Simulation summary

Q: What does PET-OMAD-S (machine-learned potential) give for CaPb2AsBi (P3m1, No. 156) (remark: without LO-TO splitting)?
A: The highest phonon wavenumber at q = 0 (without LO–TO splitting) is 121 cm-1.

Q: What does MACE-MPA-0 (machine-learned potential) give for CoCu2 (I4/mmm, No. 139)?
A: The ΔEf is 0.13 eV per atom.

Q: What does r²SCAN give for MgLa2CrO6 (R-3, No. 148)?
A: The net magnetization is 0.20 μB/atom.

Q: What does PBE+D3(BJ) give for TiSn3S4Se4 (P3m1, No. 156) (+2% uniaxial deformation along [0001])?
A: The length of lattice vector a is 3.674 Å, the c-axis length is 24.08 Å, the ρ is 5.003 g/cm³, the mean nearest-neighbour (NN) spacing is 2.600 Å, the smallest first-neighbour distance of tin is 2.583 Å and the longest Sn bond length in the first coordination shell is 2.686 Å.

Q: What does MACE-MPA-0 (machine-learned potential) give for In2GaN2As (Imm2, No. 44)?
A: The shear modulus (VRH average) is 33.30 GPa, the VRH Young's modulus is 89.02 GPa, the VRH Poisson's ratio is 0.337, the Vickers hardness (empirical model) is 5.028 GPa, the isotropic aggregate VP is 4.676 km/s and the vt (polycrystal) is 2.320 km/s.

Q: What does PBEsol give for In2NP (P4/mmm)?
A: The ΔEf is 0.35 eV per atom.

Q: What does B3LYP give for ScAs (F-43m, No. 216)?
A: The calculated minimum direct band gap is 2.865 eV.

Q: What does PBE give for Cr4Sn2CN (P-3m1, No. 164)?
A: The net magnetization is 0.44 μB/atom.

Task: estimate the rev-vdW-DF2 result for GeBi4Te7 (P-3m1, No. 164) (-3% equibiaxial strain in (0001)).
Answer: strain energy per atom 12.95 meV atom⁻¹ and ⟨σ∥⟩ (tension positive) -2.110 GPa

Q: What does PBEsol give for NbRuO4 (Cmmm) (-1% biaxial strain in the (010) plane)?
A: The volume is 10.9 Å3/atom.

Task: estimate the PBEsol result for RbGeI3 (Pm-3m).
Answer: ΔEf -0.95 eV per atom

Task: estimate the PBEsol result for wurtzite CuCl (P63mc, No. 186) (-1.5% equibiaxial strain in (0001)).
Answer: lowest zone-centre optic mode frequency (negative when imaginary) 40.15 cm-1

Task: estimate the PBEsol result for BaSrF2Br2 (R-3m, No. 166).
Answer: ρ 4.183 g/cm³, mean nearest-neighbour (NN) spacing 2.839 Å, length of lattice vector a 4.245 Å, c-axis length 32.27 Å and mean distance between the bromine site and the 7 closest atoms 3.391 Å

Task: estimate the PBE result for a 2D sheet of ordered W0.25Mo0.75O3 (remark: doubtful).
Answer: electron affinity 7.07 eV

Q: What does PBEsol give for YSc2In2N5 (R-3m) (+1% biaxial strain in the (11-20) plane, other dimensions held)?
A: The directional harmonic mean hole mass ⟨1/mh*⟩⁻¹ is 0.418 m_0, the strain energy per atom is 3.153 meV atom⁻¹ and the ⟨σ∥⟩ (tension positive) is 4.353 GPa.

Q: What does HSE06 give for a 2D sheet of MoS2 (uniaxially strained in-plane by -1.6%, normal to a shortest lattice vector)?
A: The calculated minimum direct band gap is 2.236 eV.

Q: What does RPBE give for ordered Si0.5Ge0.5O2 (Cmmm, No. 65)?
A: The volume is 9.1 Å3/atom.

Task: estimate the LDA result for CdS (P-6m2, No. 187).
Answer: density of states N(E) averaged over approximately EF ± 0.4 eV 0.237 states/eV per atom

Task: estimate the PET-OMAD-S (machine-learned potential) result for modified-fluorite RuO2 (at a pressure of 3 GPa).
Answer: enthalpy referenced to the rutile-type (P4₂/mnm) polymorph 38.15 meV atom⁻¹

Task: estimate the PET-OMat-S (machine-learned potential) result for ordered Si0.5Sn0.5 (R3m, No. 160) (-2% equibiaxial strain in (0001)).
Answer: strain energy per atom 8.969 meV atom⁻¹ and ⟨σ∥⟩ (tension positive) -2.667 GPa

Task: estimate the PBE+D3(BJ) result for SnPtSe4 (P-3m1, No. 164).
Answer: ΔEf -0.37 eV per atom

Task: estimate the HSE06@PBE result for AlB2N3 (Amm2, No. 38) (at a pressure of 4 GPa).
Answer: calculated minimum direct band gap 3.644 eV

Q: What does MACE-MPA-0 (machine-learned potential) give for a 2D sheet of ordered In0.5Ga0.5S?
A: The lowest zone-centre optic mode frequency (negative when imaginary) is 59.00 cm-1.

Task: estimate the rSCAN result for chlorargyrite (AgCl) (initial structure: P21/m) (remark: doubtful: it includes the strain energy of another functional's geometry).
Answer: E − E_rocksalt -0.02 meV atom⁻¹

Q: What does HSE06@PBE give for Y4MgZnS8 (F-43m) (+0.75% uniaxial strain along [111])?
A: The calculated band gap is 2.18 eV.

Q: What does PET-OMAD-S (machine-learned potential) give for Hg6ZnSeTe6 (R3m)?
A: The volume is 32.8 Å3/atom.

Q: What does PBE give for Hf3WC4 (R-3m, No. 166) (+1.2% equibiaxial strain in (11-20))?
A: The density of states N(E) averaged over approximately EF ± 0.2 eV is 0.213 states/eV per atom, the strain energy per atom is 6.217 meV atom⁻¹ and the ⟨σ∥⟩ (tension positive) is 6.897 GPa.

Task: estimate the GW (G0W0@PBEsol) result for α-BeSO4.
Answer: calculated minimum direct band gap 10.53 eV

Q: What does SevenNet-l3i5 (machine-learned potential) give for CoGaAl (F-43m)?
A: The volume is 15.2 Å3/atom.

Task: estimate the PET-MAD-S 1.6 (machine-learned potential) result for RbPb2I5 (I4/mcm, No. 140) (biaxially strained by +2.25% in the (110) plane, cell otherwise fixed).
Answer: strain energy per atom 3.732 meV atom⁻¹ and ⟨σ∥⟩ (tension positive) 0.605 GPa

Task: estimate the PBEsol result for a 2D sheet of PbP.
Answer: electron affinity 4.73 eV

Q: What does LDA give for hcp Rh?
A: The density of states N(E) averaged over approximately EF ± 0.2 eV is 1.546 states/eV per atom and the Fermi-surface average of vF is 4.291 10⁵ m/s.